| compound | space group | case | method | substitution energy [eV] |
|---|---|---|---|---|
| hexagonal SiO2 | P6322, no. 182 | Br_O (site 1 of 2), 1 in 24 | SevenNet-l3i5 (machine-learned potential) | 4.75 |
| zinc-blende ZnS | F-43m | Mo substituting for Zn, 1 in 16 | HSE06 | 3.47 |
| orthorhombic Hg4S2SeTe | Pmm2, no. 25 | As_Se, 1 in 4 | SevenNet-0 (machine-learned potential) | 0.62 |
| chalcopyrite AgAlSe2 | I-42d | Li substituting for Ag, 1 in 8 | MACE-MPA-0 (machine-learned potential) | -1.85 |